PBEsol run on PdNiSi2(001) slab (space group P21/m), 11.7 Å film finished: density of states within about 0.2 eV of the Fermi level = 0.444 states/eV per atom
LDA (VWN) run on rock-salt InP (space group Fm-3m) finished: density of states within about 0.2 eV of the Fermi level = 0.533 states/eV per atom, mean Fermi velocity = 7.601 10⁵ m/s